1. Hf3Sn [Pm-3n]: DFT-HSE06 lowest ω_opt(Γ) (< 0 if imaginary) 67.51 cm^-1
2. LuY₃La₂O₉ [P3m1]: SevenNet-l3i5 (machine-learned potential) lowest ω_opt(Γ) (< 0 if imaginary) 47.59 cm^-1